Simulation summary

r2SCAN+rVV10 gives the etch step (*Ge)(*Si)(*SiH)SiF + HF(g) + H2O(g) → (*Ge)(*Si)SiF2 + *SiH2 + H2O(g) (HF breaking the Si-Si dimer bond, with H2O as the proton's relay; Ge in place of one of the site's Si neighbours) on (2×1) Si(100) with H on every dimer atom, one each (surface unit cell of 1.18 nm²) (remark: this method missed its lab check on barriers) a forward activation barrier starting from the adsorbed reactant of 1.00 eV, an energy of the TS referenced to the separated reactants of 0.17 eV and a barrier for the reverse step, starting from the adsorbed products of 1.99 eV.
r2SCAN+rVV10 gives the reaction O-Ru(C5H5)(CO)2* + H2O → O-Ru(OH)(CO)2* + CpH (co-reactant's ligand exchange; following O-H* + RuCpEt(CO)2 → O-Ru(C5H5)(CO)2* + C2H6; the grafted Ru is bonded to one O of the surface) on α-cristobalite SiO₂(101) with 4.9 Q3 silanols (single Si-OH) per nm² (surface cell area 1.63 nm²) (remark: this method missed its lab check on barriers) a surface reaction barrier from the adsorbed reactant, E_act of 1.71 eV, an apparent barrier referenced to separated reactants of 0.98 eV, a ΔE‡_rev (adsorbed products) of 0.42 eV and an energetic span of the reaction path, desorption included (largest rise from any state to a later one) of 3.13 eV.
ωB97M-V//r2SCAN+rVV10 predicts that the reaction N-SiCl3* + NH3 → N-SiCl2(NH2)* + HCl (co-reactant's ligand exchange; following N-H* + SiCl4 → N-SiCl3* + HCl; the grafted Si is bonded to one NH of the surface) on β-Si₃N₄(0001) with 6.0 surface NH₂ and 6.0 surface NH species per square nanometre (surface cell area 1.50 nm²) (remark: r2SCAN+rVV10 missed its lab check on barriers) has a surface reaction barrier from the adsorbed reactant, E_act of 0.63 eV, an apparent barrier referenced to separated reactants of 0.29 eV, a ΔE‡_rev (adsorbed products) of 1.05 eV and an energetic span of the reaction path, desorption included (largest rise from any state to a later one) of 1.01 eV.
HSE06-D3(BJ)//r2SCAN+rVV10 predicts that the reaction SiH3Cl(g) → SiH2Cl* + H* (dissociative adsorption) at the two atoms of one dimer (bare Ge and bare Ge) on adsorbate-free Si(001)-(2×1) (surface cell area 2.36 nm²) (remark: r2SCAN+rVV10 missed its lab check on barriers) has a surface reaction barrier from the adsorbed reactant, E_act of 0.55 eV, an apparent barrier referenced to separated reactants of -0.01 eV, a reverse activation energy of 1.82 eV and an overall barrier height, largest energy difference between any state and a later, higher one of 0.55 eV.